Relaxed structures from a DFT study of Ta on Si's site at the C core of the basal 90° Shockley partial in SiC (P63mc)

They can include metastable forms and reference structures, such as a clean host or a free molecule. Learned potentials proposed many of the starting structures, and made any amorphous part.

The defect in the dipole's cell (C448Si447Ta, charge -1), relaxed in r2SCAN:
896
Lattice="19.5304 -20.1947 -1.4829 17.7455 20.1947 1.5496 0 0 12.3107" pbc="T T T"
C 7.032 -2.956 -0.082
Si 5.331 -2.247 -0.085
C 19.101 -17.971 -0.022
Si 20.903 -17.35 -0.017
C 20.984 -15.452 0.004
C 15.689 -15.425 -0.009
Si 17.463 -14.802 0
Si 22.779 -14.829 0.012
C 17.5 -12.908 0.018
C 22.816 -12.92 0.032
Si 15.737 -12.276 0.016
Si 21.043 -12.287 0.028
C 10.429 -10.415 0.022
C 15.737 -10.397 0.031
C 21.053 -10.391 0.043
Si 13.963 -9.778 0.03
Si 19.273 -9.76 0.041
C 8.649 -7.95 0.007
C 13.942 -7.901 0.045
Si 10.42 -7.35 0.033
C 31.81 -5.316 0.03
Si 6.946 -4.834 -0.034
Si 28.178 -4.574 0.037
C 33.731 -2.812 0
C 28.168 -2.6 0.003
Si 31.965 -2.149 -0.018
Si 26.389 -12.312 0.052
C 26.4 -10.392 0.056
Si 24.62 -9.746 0.053
C 19.251 -7.864 0.056
C 24.616 -7.829 0.065
C 29.972 -7.822 0.053
Si 15.697 -7.258 0.053
Si 21.023 -7.23 0.063
Si 26.399 -7.176 0.067
C 10.414 -5.505 0.051
C 15.648 -5.377 0.073
C 20.97 -5.339 0.082
C 26.383 -5.255 0.08
Si 12.138 -4.807 0.062
Si 17.394 -4.728 0.08
Si 22.738 -4.693 0.091
C 12.085 -2.93 0.089
C 17.284 -2.836 0.101
C 22.623 -2.799 0.12
Si 10.319 -2.347 0.076
Si 15.486 -2.219 0.104
Si 20.795 -2.187 0.111
Si 26.225 -2.075 0.131
C 10.056 -0.51 0.128
C 15.271 -0.334 0.127
C 20.58 -0.304 0.129
Si 18.773 0.322 0.115
Si 13.438 0.272 0.152
Si 24.048 0.369 0.19
C 25.842 -0.22 0.298
C 29.619 -0.194 1.305
C 2.901 -0.32 1.441
Si 4.744 0.268 1.397
Si 31.409 0.386 1.429
Si 18.245 -17.334 1.518
C 18.328 -15.442 1.537
Si 14.833 -14.776 1.533
Si 20.112 -14.814 1.545
Si 7.769 -7.338 1.539
C 7.78 -5.481 1.527
C 4.432 -2.884 1.472
C 30.996 -2.758 1.534
Si 7.834 -2.411 1.529
Si 2.71 -2.215 1.469
Si 34.666 -2.185 1.533
Si 29.207 -2.05 1.502
C 7.818 -0.621 1.526
C 34.872 -0.292 1.497
Si 36.678 0.331 1.513
C 4.942 2.179 1.461
C 31.585 2.275 1.502
Si 6.779 2.792 1.496
Si 33.359 2.882 1.519
Si 28.166 3.021 1.526
C 6.816 4.7 1.522
C 28.179 4.869 1.541
Si 29.949 5.452 1.541
Si 10.43 10.441 1.545
C 15.799 12.31 1.533
C 21.102 12.284 1.539
Si 17.584 12.932 1.532
Si 22.876 12.894 1.54
Si 12.241 12.976 1.53
C 17.642 14.823 1.513
C 22.914 14.77 1.519
Si 14.097 15.485 1.508
Si 19.435 15.452 1.511
C 19.55 17.347 1.485
Si 17.809 17.995 1.482
C 23.655 -15.469 1.551
C 14.857 -12.894 1.552
C 20.152 -12.913 1.563
C 25.486 -12.934 1.588
Si 13.092 -12.271 1.551
Si 18.384 -12.283 1.561
Si 23.712 -12.292 1.577
C 13.088 -10.406 1.565
C 18.389 -10.394 1.576
C 23.725 -10.386 1.588
Si 11.313 -9.803 1.563
Si 16.614 -9.764 1.574
Si 21.942 -9.754 1.586
Si 27.292 -9.745 1.598
C 11.302 -7.943 1.571
C 16.59 -7.876 1.589
C 21.928 -7.85 1.6
C 27.296 -7.816 1.603
Si 13.052 -7.292 1.583
Si 18.352 -7.243 1.597
Si 23.707 -7.209 1.606
Si 29.079 -7.169 1.591
C 13.017 -5.42 1.603
C 18.297 -5.356 1.615
C 23.666 -5.31 1.625
C 29.091 -5.234 1.578
Si 9.542 -4.88 1.579
Si 14.749 -4.749 1.612
Si 20.055 -4.714 1.624
Si 30.923 -4.659 1.566
Si 25.445 -4.645 1.63
C 9.552 -3.034 1.617
C 14.648 -2.858 1.637
C 19.938 -2.821 1.646
Si 12.853 -2.254 1.641
Si 18.128 -2.201 1.641
C 10.498 2.097 1.626
C 15.941 2.201 1.632
C 21.251 2.229 1.638
C 26.431 2.39 1.636
Si 12.299 2.76 1.628
Si 17.701 2.836 1.627
Si 22.988 2.877 1.64
C 12.239 4.672 1.593
C 17.617 4.726 1.604
C 22.923 4.76 1.607
Si 8.63 5.294 1.562
Si 14.022 5.329 1.595
Si 19.38 5.364 1.602
Si 24.665 5.432 1.595
C 8.638 7.227 1.555
C 13.994 7.24 1.574
C 19.341 7.257 1.581
C 24.644 7.301 1.577
C 29.954 7.32 1.559
Si 12.207 7.868 1.568
Si 17.559 7.879 1.576
Si 22.87 7.895 1.579
Si 28.18 7.923 1.562
C 12.208 9.782 1.552
C 17.551 9.77 1.557
C 22.857 9.766 1.564
Si 15.777 10.408 1.551
Si 21.091 10.399 1.558
Si 26.398 10.384 1.566
C 25.352 -2.745 1.666
Si 23.488 -2.156 1.664
C 12.552 -0.378 1.706
C 17.926 -0.316 1.654
C 23.221 -0.279 1.715
Si 10.611 0.173 1.736
Si 16.108 0.307 1.659
Si 21.421 0.338 1.673
Si 26.624 0.545 1.88
Si 28.831 0.549 2.808
Si 5.3 -2.262 3.021
C 5.46 -0.36 3
C 32.233 -0.263 2.982
Si 7.257 0.234 2.953
Si 2.054 0.317 2.986
Si 34.032 0.349 3.03
C 7.636 2.121 3.036
C 2.235 2.211 3.005
C 29.008 2.395 3.043
Si 4.053 2.821 3.004
Si 30.767 2.944 3.048
Si 16.777 15.465 3.048
C 16.889 17.362 3.026
C 19.098 -17.971 3.058
Si 20.899 -17.348 3.064
C 20.982 -15.451 3.083
C 15.689 -15.425 3.069
Si 17.463 -14.802 3.077
Si 22.776 -14.827 3.092
C 17.499 -12.908 3.096
C 22.814 -12.919 3.111
Si 15.737 -12.276 3.094
Si 21.042 -12.287 3.106
Si 26.388 -12.311 3.132
C 10.429 -10.415 3.098
C 15.736 -10.397 3.108
C 21.052 -10.39 3.12
C 26.4 -10.392 3.134
Si 13.963 -9.777 3.106
Si 19.273 -9.76 3.118
Si 24.619 -9.746 3.131
C 8.648 -7.949 3.083
C 13.942 -7.899 3.119
C 19.252 -7.864 3.133
C 24.616 -7.829 3.143
C 29.972 -7.823 3.131
Si 10.417 -7.344 3.105
Si 15.696 -7.257 3.129
Si 21.023 -7.23 3.141
Si 26.399 -7.176 3.145
C 10.405 -5.493 3.12
C 15.645 -5.374 3.148
C 31.81 -5.316 3.108
Si 6.921 -4.869 3.067
Si 12.132 -4.806 3.143
Si 28.179 -4.574 3.115
C 6.97 -3.023 3.052
C 33.731 -2.812 3.077
C 28.168 -2.601 3.08
Si 31.965 -2.149 3.059
C 34.203 2.239 3.056
Si 9.523 2.675 3.136
C 9.521 4.622 3.115
C 14.937 4.708 3.138
C 20.278 4.737 3.145
C 25.547 4.832 3.134
C 30.812 4.817 3.075
Si 5.926 5.345 3.055
Si 11.317 5.291 3.124
Si 16.71 5.351 3.137
Si 22.032 5.382 3.142
Si 27.301 5.467 3.091
C 11.31 7.22 3.106
C 16.672 7.251 3.117
C 21.997 7.267 3.12
C 27.296 7.327 3.099
Si 9.531 7.867 3.095
Si 14.885 7.872 3.111
Si 20.221 7.883 3.117
Si 25.521 7.914 3.112
C 9.538 9.792 3.085
C 14.882 9.772 3.093
C 20.208 9.766 3.098
C 25.512 9.773 3.105
Si 13.105 10.418 3.088
Si 18.438 10.403 3.093
Si 23.739 10.389 3.099
C 13.126 12.33 3.072
C 18.456 12.298 3.074
C 23.741 12.261 3.084
Si 14.919 12.945 3.069
Si 20.234 12.918 3.074
C 14.973 14.841 3.05
C 20.286 14.804 3.055
Si 22.071 15.422 3.054
C 20.97 -5.339 3.159
C 26.383 -5.255 3.158
Si 17.391 -4.726 3.156
Si 22.738 -4.692 3.169
C 12.069 -2.923 3.179
C 17.277 -2.835 3.176
C 22.623 -2.799 3.197
Si 10.294 -2.383 3.198
Si 15.476 -2.217 3.176
Si 20.796 -2.187 3.187
Si 26.226 -2.075 3.208
C 15.247 -0.333 3.199
C 20.581 -0.303 3.206
Si 13.4 0.272 3.225
Si 18.774 0.322 3.19
C 13.242 2.169 3.175
C 18.609 2.215 3.169
C 23.869 2.26 3.186
Si 15.016 2.813 3.164
Si 20.359 2.851 3.171
Si 25.571 2.971 3.173
Si 24.049 0.37 3.268
C 25.843 -0.22 3.376
C 9.84 -0.554 3.454
C 8.247 -0.546 4.256
C 29.618 -0.194 4.382
Si 7.869 -2.387 4.545
C 2.867 -0.319 4.543
Si 4.67 0.297 4.526
Si 31.408 0.386 4.507
C 17.988 19.89 4.539
Si 18.243 -17.333 4.598
C 23.652 -15.465 4.633
C 18.327 -15.441 4.615
Si 14.833 -14.776 4.61
Si 20.11 -14.813 4.624
C 14.857 -12.894 4.629
C 20.151 -12.912 4.641
Si 13.092 -12.271 4.628
Si 18.384 -12.283 4.638
C 13.088 -10.405 4.641
Si 11.312 -9.803 4.638
C 11.301 -7.941 4.644
Si 7.768 -7.354 4.621
C 7.779 -5.506 4.61
Si 30.923 -4.659 4.644
C 4.41 -2.886 4.562
C 30.996 -2.758 4.611
Si 2.691 -2.216 4.558
Si 34.664 -2.186 4.612
Si 29.207 -2.05 4.58
C 34.87 -0.292 4.577
Si 36.673 0.331 4.596
C 4.911 2.192 4.553
C 31.585 2.275 4.58
Si 6.753 2.79 4.566
Si 33.359 2.882 4.596
Si 28.166 3.021 4.603
C 6.81 4.694 4.597
C 28.179 4.869 4.619
Si 8.623 5.287 4.641
Si 29.949 5.451 4.618
C 8.636 7.223 4.633
C 29.954 7.32 4.636
Si 12.204 7.863 4.643
Si 28.18 7.923 4.639
C 12.207 9.779 4.628
C 17.551 9.77 4.635
C 22.857 9.766 4.64
Si 10.43 10.44 4.622
Si 15.776 10.407 4.628
Si 21.088 10.395 4.635
Si 26.398 10.384 4.642
C 15.798 12.309 4.61
C 21.096 12.278 4.617
Si 17.583 12.931 4.609
Si 22.867 12.882 4.619
Si 12.241 12.976 4.608
C 22.896 14.749 4.603
C 17.64 14.823 4.591
Si 14.097 15.485 4.586
Si 19.432 15.451 4.589
C 19.545 17.347 4.566
Si 17.804 17.995 4.561
C 25.487 -12.937 4.666
Si 23.711 -12.293 4.655
C 18.389 -10.394 4.653
C 23.725 -10.386 4.666
Si 16.614 -9.764 4.651
Si 21.942 -9.754 4.663
Si 27.292 -9.745 4.676
C 16.59 -7.876 4.665
C 21.929 -7.85 4.677
C 27.296 -7.816 4.681
Si 13.053 -7.294 4.658
Si 18.352 -7.243 4.673
Si 23.707 -7.209 4.684
Si 29.079 -7.169 4.669
C 13.018 -5.422 4.677
C 18.297 -5.355 4.691
C 23.666 -5.31 4.702
C 29.091 -5.234 4.656
Si 9.537 -4.91 4.666
Si 14.751 -4.75 4.689
Si 20.055 -4.714 4.7
Si 25.446 -4.645 4.707
C 9.548 -3.079 4.719
C 14.65 -2.859 4.713
C 19.938 -2.821 4.722
C 25.353 -2.745 4.744
Si 12.859 -2.258 4.725
Si 18.128 -2.201 4.715
Si 23.489 -2.156 4.741
C 17.924 -0.316 4.726
Si 16.105 0.307 4.727
Si 21.423 0.338 4.749
C 10.5 2.086 4.708
C 15.941 2.201 4.705
C 21.252 2.229 4.714
C 26.431 2.39 4.714
Si 12.297 2.763 4.702
Si 17.702 2.836 4.703
Si 22.989 2.877 4.718
C 12.236 4.671 4.671
C 17.617 4.725 4.68
C 22.923 4.76 4.685
Si 14.019 5.328 4.671
Si 19.381 5.364 4.679
Si 24.665 5.432 4.672
C 13.992 7.239 4.652
C 19.341 7.257 4.658
C 24.644 7.3 4.654
Si 17.559 7.879 4.653
Si 22.87 7.895 4.655
C 12.562 -0.378 4.794
C 23.223 -0.279 4.792
Si 10.671 0.182 4.904
Si 26.624 0.545 4.958
Si 7.471 0.212 5.861
Si 28.831 0.549 5.886
C 5.591 -0.359 6.002
C 19.096 -17.969 6.138
Si 20.897 -17.344 6.146
C 15.688 -15.425 6.146
Si 6.932 -4.854 6.132
C 7.002 -2.983 6.093
Si 5.322 -2.257 6.08
Si 31.964 -2.149 6.137
C 32.231 -0.263 6.06
Si 2.042 0.321 6.08
Si 34.029 0.349 6.109
C 7.673 2.114 6.077
C 2.228 2.215 6.089
C 34.202 2.239 6.134
C 29.008 2.395 6.121
Si 4.044 2.831 6.093
Si 30.767 2.944 6.125
Si 5.926 5.34 6.135
C 13.125 12.329 6.149
Si 14.919 12.945 6.146
C 14.972 14.841 6.128
C 20.28 14.802 6.135
Si 22.061 15.416 6.135
Si 16.775 15.465 6.127
C 16.887 17.362 6.105
C 20.981 -15.449 6.162
Si 17.463 -14.802 6.156
Si 22.775 -14.826 6.173
C 17.5 -12.908 6.174
C 22.814 -12.919 6.19
Si 15.737 -12.276 6.171
Si 21.042 -12.286 6.185
Si 26.389 -12.311 6.209
C 10.43 -10.417 6.175
C 15.737 -10.397 6.186
C 21.052 -10.39 6.198
C 26.4 -10.392 6.212
Si 13.963 -9.779 6.183
Si 19.273 -9.76 6.196
Si 24.62 -9.746 6.209
C 8.65 -7.958 6.162
C 13.943 -7.902 6.194
C 19.251 -7.864 6.21
C 24.616 -7.829 6.221
C 29.972 -7.822 6.208
Si 10.421 -7.355 6.184
Si 15.697 -7.259 6.205
Si 21.023 -7.231 6.218
Si 26.399 -7.176 6.223
C 10.413 -5.509 6.201
C 15.648 -5.377 6.223
C 20.97 -5.339 6.236
C 26.383 -5.255 6.236
C 31.81 -5.316 6.186
Si 12.14 -4.819 6.221
Si 17.394 -4.728 6.232
Si 22.738 -4.693 6.246
Si 28.179 -4.574 6.192
C 33.73 -2.812 6.156
C 28.168 -2.601 6.158
C 13.249 2.169 6.247
C 18.61 2.215 6.245
Si 9.543 2.687 6.211
Si 15.021 2.816 6.239
Si 20.36 2.851 6.247
C 9.527 4.627 6.194
C 14.938 4.71 6.214
C 20.279 4.737 6.223
C 25.547 4.831 6.212
C 30.812 4.816 6.152
Si 11.32 5.294 6.202
Si 16.711 5.352 6.214
Si 22.032 5.382 6.219
Si 27.301 5.467 6.168
C 11.311 7.221 6.184
C 16.673 7.251 6.194
C 21.997 7.267 6.198
C 27.296 7.326 6.176
Si 9.531 7.866 6.172
Si 14.885 7.872 6.188
Si 20.221 7.883 6.194
Si 25.521 7.913 6.189
C 9.537 9.791 6.162
C 14.882 9.772 6.17
C 20.207 9.765 6.177
C 25.512 9.772 6.182
Si 13.105 10.417 6.164
Si 18.438 10.403 6.171
Si 23.738 10.385 6.178
C 18.454 12.297 6.152
C 23.738 12.254 6.162
Si 20.231 12.916 6.152
C 12.087 -2.937 6.258
C 17.284 -2.836 6.251
C 22.624 -2.799 6.274
Si 10.319 -2.407 6.281
Si 15.487 -2.219 6.251
Si 20.796 -2.187 6.263
Si 26.226 -2.075 6.286
C 15.264 -0.334 6.272
C 20.583 -0.304 6.281
Si 13.431 0.274 6.303
Si 18.777 0.322 6.263
Si 24.048 0.37 6.346
C 23.868 2.26 6.263
Si 25.57 2.971 6.25
C 25.842 -0.22 6.454
C 9.905 -0.574 6.552
C 8.324 -0.557 7.247
C 29.618 -0.194 7.46
C 4.427 -2.88 7.627
Si 7.896 -2.386 7.607
Si 2.706 -2.215 7.629
C 2.921 -0.319 7.6
Si 4.758 0.288 7.57
Si 31.407 0.386 7.585
C 4.934 2.184 7.62
Si 6.778 2.768 7.627
C 19.537 17.345 7.65
Si 17.799 17.995 7.644
C 17.981 19.891 7.626
Si 18.242 -17.332 7.676
C 23.658 -15.471 7.707
C 18.326 -15.44 7.693
Si 14.833 -14.777 7.688
Si 20.11 -14.812 7.702
C 14.858 -12.895 7.707
C 20.151 -12.912 7.72
C 25.489 -12.942 7.741
Si 13.092 -12.272 7.706
Si 18.383 -12.283 7.716
Si 23.713 -12.294 7.733
C 13.089 -10.407 7.719
C 18.389 -10.394 7.731
C 23.726 -10.387 7.744
Si 11.314 -9.807 7.716
Si 16.614 -9.765 7.729
Si 21.943 -9.754 7.741
C 11.305 -7.949 7.722
C 16.589 -7.876 7.743
Si 7.768 -7.354 7.695
Si 13.056 -7.301 7.735
Si 29.079 -7.169 7.746
C 7.781 -5.503 7.678
C 29.091 -5.234 7.733
Si 9.544 -4.921 7.743
Si 30.923 -4.659 7.722
C 30.995 -2.758 7.689
Si 34.662 -2.185 7.691
Si 29.207 -2.05 7.657
C 34.866 -0.291 7.656
Si 36.668 0.333 7.676
C 31.584 2.275 7.658
Si 33.359 2.882 7.674
Si 28.166 3.021 7.681
C 6.819 4.681 7.668
C 12.241 4.673 7.747
C 28.179 4.868 7.696
Si 8.628 5.288 7.717
Si 14.024 5.331 7.748
Si 24.665 5.431 7.75
Si 29.949 5.451 7.696
C 8.637 7.224 7.71
C 13.994 7.241 7.729
C 19.341 7.257 7.736
C 24.644 7.3 7.732
C 29.955 7.319 7.714
Si 12.206 7.865 7.721
Si 17.56 7.879 7.73
Si 22.87 7.893 7.734
Si 28.181 7.922 7.716
C 12.207 9.78 7.705
C 17.551 9.77 7.712
C 22.856 9.763 7.719
Si 10.43 10.44 7.7
Si 15.776 10.407 7.706
Si 21.089 10.395 7.713
Si 26.399 10.378 7.721
C 15.798 12.309 7.688
C 21.098 12.28 7.694
Si 17.582 12.931 7.687
Si 22.871 12.885 7.697
Si 12.241 12.976 7.685
C 17.638 14.822 7.67
C 22.905 14.758 7.678
Si 19.429 15.45 7.67
Si 14.097 15.485 7.664
Si 27.292 -9.744 7.753
C 21.929 -7.85 7.755
C 27.296 -7.816 7.758
Si 18.352 -7.243 7.751
Si 23.707 -7.209 7.762
C 13.027 -5.432 7.752
C 18.298 -5.356 7.768
C 23.666 -5.31 7.78
Si 14.758 -4.755 7.765
Si 20.056 -4.714 7.778
Si 25.445 -4.645 7.785
C 9.565 -3.094 7.793
C 14.669 -2.864 7.788
C 19.941 -2.822 7.799
C 25.352 -2.745 7.821
Si 12.886 -2.266 7.8
Si 18.133 -2.202 7.792
Si 23.488 -2.157 7.819
C 17.937 -0.317 7.8
Si 16.127 0.308 7.799
Si 21.421 0.338 7.826
C 10.52 2.078 7.78
C 15.948 2.202 7.78
C 21.251 2.229 7.792
C 26.43 2.39 7.792
Si 12.31 2.766 7.777
Si 17.706 2.837 7.779
Si 22.988 2.876 7.795
C 17.619 4.727 7.757
C 22.923 4.76 7.763
Si 19.382 5.365 7.757
C 12.613 -0.382 7.864
C 23.221 -0.279 7.87
Si 10.74 0.162 7.984
Si 26.623 0.545 8.036
Si 7.527 0.193 8.912
Si 28.83 0.549 8.964
C 7.004 -2.998 9.147
C 5.639 -0.368 9.07
C 32.23 -0.262 9.139
Si 2.066 0.319 9.142
C 19.1 -17.97 9.212
Si 20.903 -17.348 9.219
C 20.983 -15.451 9.238
C 15.688 -15.424 9.225
Si 17.462 -14.802 9.234
Si 22.779 -14.829 9.248
Si 15.737 -12.276 9.249
C 8.65 -7.955 9.239
Si 6.934 -4.86 9.202
C 33.729 -2.812 9.234
C 28.168 -2.601 9.236
Si 5.336 -2.26 9.152
Si 31.963 -2.149 9.216
Si 34.028 0.349 9.188
C 7.699 2.104 9.152
C 2.239 2.214 9.161
C 34.201 2.24 9.213
C 29.007 2.395 9.199
Si 4.061 2.821 9.167
Si 30.766 2.944 9.203
C 30.812 4.816 9.23
Si 5.932 5.333 9.208
Si 27.301 5.467 9.246
Si 9.533 7.869 9.249
C 9.538 9.793 9.239
C 14.883 9.774 9.247
Si 13.106 10.419 9.241
Si 18.438 10.403 9.248
C 13.125 12.33 9.227
C 18.456 12.298 9.23
C 23.74 12.254 9.239
Si 14.919 12.945 9.224
Si 20.233 12.917 9.23
C 14.971 14.841 9.207
C 20.285 14.804 9.211
Si 22.068 15.42 9.21
Si 16.774 15.464 9.206
C 16.884 17.361 9.185
C 17.499 -12.908 9.252
C 22.815 -12.921 9.266
Si 21.043 -12.287 9.262
Si 26.39 -12.312 9.285
C 10.43 -10.417 9.254
C 15.737 -10.397 9.264
C 21.053 -10.391 9.276
C 26.4 -10.392 9.289
Si 13.963 -9.779 9.262
Si 19.273 -9.76 9.274
Si 24.62 -9.746 9.286
C 13.943 -7.903 9.275
C 19.251 -7.864 9.289
C 24.616 -7.829 9.298
C 29.972 -7.822 9.286
Si 10.423 -7.36 9.262
Si 15.697 -7.26 9.284
Si 21.023 -7.231 9.296
Si 26.399 -7.176 9.3
C 10.422 -5.517 9.276
C 15.65 -5.378 9.302
C 20.97 -5.339 9.314
C 26.383 -5.255 9.313
C 31.81 -5.316 9.264
Si 12.153 -4.83 9.296
Si 17.396 -4.729 9.311
Si 22.738 -4.693 9.324
Si 28.178 -4.574 9.27
C 12.123 -2.958 9.326
C 17.291 -2.838 9.329
Si 10.368 -2.43 9.341
Si 15.497 -2.221 9.329
Si 20.796 -2.188 9.343
C 15.3 -0.335 9.34
Si 18.775 0.321 9.344
C 13.266 2.173 9.319
C 18.609 2.214 9.324
C 23.868 2.26 9.341
Si 9.566 2.692 9.281
Si 15.03 2.82 9.315
Si 20.358 2.851 9.326
Si 25.57 2.971 9.328
C 9.534 4.632 9.267
C 14.944 4.714 9.291
C 20.278 4.737 9.301
C 25.546 4.831 9.29
Si 11.326 5.3 9.278
Si 16.714 5.354 9.291
Si 22.032 5.381 9.297
C 11.314 7.225 9.262
C 16.675 7.253 9.272
C 21.997 7.266 9.276
C 27.296 7.326 9.254
Si 14.888 7.874 9.265
Si 20.221 7.883 9.272
Si 25.521 7.912 9.267
C 20.207 9.765 9.255
C 25.512 9.77 9.261
Si 23.738 10.384 9.255
C 22.623 -2.799 9.353
Si 26.225 -2.075 9.364
C 20.581 -0.304 9.361
Si 13.488 0.277 9.363
Si 24.047 0.369 9.423
C 25.841 -0.22 9.531
C 10.009 -0.609 9.567
C 8.487 -0.643 10.172
C 29.617 -0.194 10.539
Si 7.931 -2.396 10.635
Si 4.781 0.274 10.648
C 4.433 -2.886 10.696
Si 2.715 -2.213 10.7
Si 29.207 -2.05 10.735
C 2.921 -0.318 10.662
C 34.872 -0.291 10.731
Si 36.678 0.332 10.748
Si 31.407 0.386 10.663
C 4.951 2.179 10.696
C 31.584 2.275 10.736
Si 6.795 2.761 10.705
C 6.826 4.681 10.743
C 17.641 14.823 10.747
Si 14.096 15.485 10.742
Si 19.433 15.451 10.745
C 19.546 17.347 10.721
Si 17.806 17.995 10.718
C 17.994 19.891 10.692
Si 18.244 -17.334 10.752
C 23.66 -15.473 10.783
C 18.328 -15.441 10.77
Si 14.833 -14.776 10.766
Si 20.111 -14.814 10.778
C 14.857 -12.894 10.785
C 20.151 -12.913 10.797
C 25.49 -12.941 10.817
Si 13.092 -12.271 10.784
Si 18.384 -12.283 10.794
Si 23.714 -12.295 10.809
C 13.089 -10.406 10.798
C 18.389 -10.394 10.809
C 23.726 -10.387 10.821
Si 11.313 -9.805 10.796
Si 16.614 -9.765 10.807
Si 21.943 -9.755 10.819
Si 27.292 -9.745 10.83
C 11.303 -7.945 10.805
C 16.589 -7.876 10.822
C 21.929 -7.85 10.833
C 27.296 -7.816 10.836
Si 7.768 -7.348 10.772
Si 13.055 -7.298 10.818
Si 18.352 -7.243 10.83
Si 23.707 -7.209 10.839
Si 29.079 -7.169 10.824
C 7.785 -5.498 10.754
C 13.026 -5.43 10.838
C 18.298 -5.356 10.848
C 29.091 -5.234 10.811
Si 9.553 -4.922 10.816
Si 14.758 -4.754 10.845
Si 30.922 -4.659 10.799
C 9.588 -3.109 10.847
C 30.995 -2.758 10.767
Si 34.666 -2.185 10.767
C 10.544 2.101 10.841
Si 12.324 2.779 10.848
Si 33.358 2.882 10.752
Si 28.166 3.021 10.759
C 12.252 4.684 10.823
C 17.618 4.726 10.836
C 22.923 4.76 10.841
C 28.179 4.869 10.774
Si 8.635 5.295 10.791
Si 14.029 5.336 10.825
Si 19.381 5.365 10.835
Si 24.665 5.431 10.828
Si 29.949 5.451 10.774
C 8.639 7.227 10.787
C 13.998 7.244 10.806
C 19.341 7.257 10.814
C 24.644 7.3 10.81
C 29.955 7.319 10.792
Si 12.209 7.87 10.797
Si 17.56 7.88 10.809
Si 22.87 7.894 10.812
Si 28.181 7.922 10.794
C 12.208 9.783 10.782
C 17.551 9.771 10.791
C 22.857 9.764 10.797
Si 10.431 10.441 10.777
Si 15.777 10.408 10.784
Si 21.089 10.396 10.791
Si 26.398 10.38 10.798
C 15.798 12.31 10.766
C 21.098 12.28 10.772
Si 17.584 12.931 10.765
Si 22.871 12.884 10.773
Si 12.241 12.976 10.763
C 22.906 14.754 10.752
C 23.666 -5.31 10.858
Si 20.055 -4.714 10.857
Si 25.445 -4.645 10.863
C 14.674 -2.865 10.868
C 19.939 -2.822 10.879
C 25.352 -2.745 10.899
Si 12.894 -2.264 10.873
Si 18.13 -2.203 10.874
Si 23.488 -2.156 10.897
C 12.69 -0.376 10.901
C 17.931 -0.317 10.885
C 23.221 -0.279 10.948
Si 16.118 0.307 10.888
Si 21.42 0.338 10.906
C 15.943 2.201 10.863
C 21.251 2.229 10.871
C 26.43 2.39 10.869
Si 17.703 2.836 10.86
Si 22.988 2.877 10.873
Si 10.862 0.18 10.972
Si 26.623 0.545 11.114
Si 28.83 0.549 12.042
Ta 7.862 0.173 12.132
C 5.566 -0.397 12.151
C 32.232 -0.262 12.215
Si 2.07 0.315 12.211
C 2.242 2.211 12.235
Si 4.064 2.817 12.238
Si 34.031 0.349 12.264
C 7.745 2.239 12.281
C 34.203 2.239 12.289
C 29.007 2.395 12.277
Si 30.766 2.944 12.281
C 9.554 4.664 12.343
C 30.812 4.817 12.308
Si 5.934 5.334 12.284
Si 27.301 5.467 12.324
C 11.319 7.234 12.339
C 27.296 7.326 12.332
Si 9.534 7.869 12.327
Si 14.887 7.874 12.344
Si 25.521 7.913 12.345
C 9.538 9.793 12.317
C 14.883 9.774 12.326
C 20.208 9.766 12.333
C 25.512 9.772 12.339
Si 13.106 10.418 12.32
Si 18.439 10.403 12.327
Si 23.739 10.387 12.333
C 13.126 12.33 12.305
C 18.457 12.298 12.307
C 23.74 12.258 12.316
Si 14.919 12.945 12.302
Si 20.235 12.918 12.307
C 14.973 14.841 12.284
C 20.287 14.804 12.287
Si 22.071 15.422 12.283
Si 16.777 15.465 12.282
C 16.889 17.362 12.26
C 13.248 2.17 12.407
C 18.608 2.215 12.403
C 23.868 2.26 12.419
Si 9.602 2.745 12.359
Si 15.02 2.815 12.398
Si 20.358 2.851 12.404
Si 25.57 2.971 12.406
C 14.94 4.711 12.371
C 20.278 4.737 12.379
C 25.547 4.832 12.368
Si 11.338 5.314 12.356
Si 16.712 5.352 12.371
Si 22.032 5.382 12.375
C 16.674 7.252 12.35
C 21.997 7.267 12.354
Si 20.221 7.883 12.351
C 17.997 19.89 13.768
